DFT results

Calculations on the In-P bond-breaking step in wet etching of InP (modeled by the In(OH)$_{2}$(H$_{2}$O)-PH$_{2}$ cluster) by liquid water (1 further explicit water, in pure water, hydrolysis) with LC-ωPBE-D3(BJ)/SMD//B3LYP-D4 (remark: this method missed its lab check; the change with temperature is unreliable; the metal has fewer neighbors than in many solids, so may react far more easily than its film; the metal may hold too few waters; ωB97M-V's barriers on metals are below measured ones) yield a log10 of the Eyring rate per bond in s⁻¹ (80 °C, in pure water) of -0.6 and a log10 of the Eyring rate per bond in s⁻¹ (160 °C, in pure water) of 0.5. With HSE06-D3//r²SCAN+rVV10, we obtain for atomic H adsorbed on α-cristobalite SiO2(101) with 4.9 Cl per nm² (coverage of 0.61 nm⁻²) (remark: not checked against measurements) an adsorption energy (negative if bound) of -0.03 eV and an adsorption energy (against half a free H2 molecule) of 2.23 eV. With rev-vdW-DF2, we obtain for NH on CsCl-type RuSi(110) with mixed Ru/Si termination (lateral cell area: 0.97 nm²) (remark: the surface itself rearranges; lies above a mixture of thinner and denser layers in rev-vdW-DF2) a work function (9.3 per nm²) of 2.66 eV, a mean Bader charge per adsorbate (9.3 per nm²) of -1.25 e, a work function (13.4 per nm²) of 2.69 eV and a mean Bader charge per adsorbate (13.4 per nm²) of -1.27 e. With RPBE//rev-vdW-DF2, we obtain for the elementary step Mo(CO)3* → Mo(CO)2* + CO* on the Mo/N termination of β-Mo2N(001) (remark: the saddle has no imaginary mode on a rigid slab) an activation barrier from the adsorbed reactant of 0.36 eV. With r²SCAN+rVV10, we obtain for single Na atom on freestanding 1H-WS$_{2}$ monolayer with an S divacancy formed by removing the top and bottom S atoms of one column (remark: not checked against measurements) a barrier to pass through the sheet from where it lands of 7.45 eV. Calculations on the gas-phase dissociative ionization e⁻ + Co(CO)3 → Co(CO)2⁺ + CO + 2 e⁻ with r²SCAN-D4//ωB97X-D3(BJ) (remark: not checked against measurements) yield a thermochemical threshold energy at 0 K of 9.08 eV. Calculations on the reaction tmm* → CH2C(CH)CH2* + H* on Al-terminated θ-CuAl2(001) (tmm: trimethylenemethane) with rev-vdW-DF2 (remark: this method missed its lab check; the surface itself rearranges) yield an activation barrier from the adsorbed reactant of 1.88 eV. With rev-vdW-DF2 on r²SCAN+rVV10 geometries, we obtain for the reaction Al-O + NH3 → Al-NH2 + H-O of one molecule with one Al-O bond in Zr$_{2}$Al$_{2}$O$_{7}$ glass (local environment of one typical 1.78 Å bond: 5 O around the attacked Al, 2 Al and 1 Zr around the leaving O, whose remaining bonds make 95° and 136° with that bond) (remark: the same calculation in r2SCAN+rVV10 missed its lab check on reaction energies; a learned potential made the glass; other bonds change too; the search is unsure in glasses with a metal; the attacked bond doesn't fully break; includes a lasting rearrangement of the glass) a reaction energy (from the free gas and the empty glass, negative if favourable) of 1.91 eV. With HSE06-D3(BJ)//r²SCAN+rVV10, we obtain for the reaction O-[C3H9Si]* + MoCl5 → O-MoCl4* + [C3H9Si]Cl at a full inhibitor layer of (dimethylamino)trimethylsilane (bound by SiMe3(NMe2) + H* → SiC3H9* + C2H7N; 2.7 per nm²) on amorphous WO$_{3}$, OH coverage 4.1 nm⁻² (native WOx model) (slab cell with a surface area of 1.46 nm²) (remark: not checked against measurements; a surface atom is drawn up, over an unknown barrier; one patch of a glass that a learned potential made) a reaction energy (from the separated reactants to the adsorbed products) of 0.48 eV and a reaction energy (from the separated reactants to the separated products) of 0.66 eV. With r²SCAN+rVV10, we obtain for Ge(OMe)4 adsorbed on hydroxylated α-Al2O3(0001), with 15.3 bridging OH per nm² (coverage 0.73 per nm², intact) a deformation energy of the surface of 0.09 eV, a deformation energy of the adsorbate of 0.13 eV, an interaction energy of the deformed adsorbate and surface of -1.23 eV and a nonlocal dispersion term of the adsorption energy of -0.50 eV. With r²SCAN with HSE06 band edges, we obtain for interstitial Zn in diamond-cubic Ge in Fd-3m (remark: an unsure finite-size correction; a charge may not be stable; a lower state may be missing; spin-orbit coupling matters here, and is left out; this method missed its lab check) a transition level above valence band (+2/+1) of 0.01 eV and a transition level below conduction band (+2/+1) of 0.75 eV. With HSE06 on r²SCAN geometries, we obtain for an O atom (neighbours Zn at 1.89 Å (which has 4 O), Zn at 1.93 Å (4 O), In at 2.09 Å (5 O); 3.3 Å from the defect) at an O vacancy (charge +1; the missing O was bonded to 3 In; nearest metals In at 2.0 Å, In at 2.0 Å, In at 2.2 Å, Zn at 3.2 Å and Zn at 3.2 Å) in amorphous In-Zn-O with In:Zn = 1:5 (remark: a learned potential made the glass; it may ionize in a larger cell; this form is never the stable one in HSE06) a net s spin on the atom (in its PAW sphere) of 0.004 electrons and a net p spin on the atom (in its PAW sphere) of 0.057 electrons.